Simulation summary

Formula	Functional	Remark	Oxygen coverage [ML]
O_ads on Mo(110) (O₂ dose 56 L, dosing temperature 300 K)	kinetic Monte Carlo on r²SCAN (VASP, runs: 64)	-	0.65
oxygen on Ni(111), after 3 L of O2 at 350 K	kinetic Monte Carlo on the mean of r²SCAN and BEEF-vdW	-	0.23
chemisorbed O on 1 ML Pd/Pt(111) after dosing 10 L of O₂ at 450 K	kinetic Monte Carlo on the mean of r²SCAN and BEEF-vdW	a saddle wasn't confirmed	0.01
O_ads on Os(0001) (O₂ dose 3 L, dosing temperature 300 K)	kinetic Monte Carlo on the mean of r²SCAN and BEEF-vdW	-	0.34
O_ads on Pd(111) (O₂ dose 1 L, dosing temperature 450 K)	kinetic Monte Carlo on r²SCAN (VASP)	-	0.03
O_ads on Co(0001) (O₂ dose 3 L, dosing temperature 350 K)	kinetic Monte Carlo on r²SCAN (VASP)	-	0.09
O_ads on Ta(110) (O₂ dose 1.3 L, dosing temperature 350 K)	kinetic Monte Carlo on BEEF-vdW (VASP)	-	0.31
chemisorbed O on 1 ML Mo/W(110) after dosing 1000 L of O₂ at 250 K	kinetic Monte Carlo on the mean of r²SCAN and BEEF-vdW	-	1
chemisorbed O on 1 ML Rh/Ru(0001) after dosing 30 L of O₂ at 200 K	kinetic Monte Carlo on the mean of r²SCAN and BEEF-vdW	-	0.35
O_ads on Pt(111) (O₂ dose 1 L, dosing temperature 250 K)	kinetic Monte Carlo on r²SCAN (VASP)	-	0.03
chemisorbed O on 1 ML Pt/Ru(0001) after dosing 1000 L of O₂ at 450 K	kinetic Monte Carlo on BEEF-vdW (VASP)	-	0.00
O_ads on Zr(0001) (O₂ dose 181 L, dosing temperature 300 K)	kinetic Monte Carlo on r²SCAN (VASP, runs: 64)	-	0.88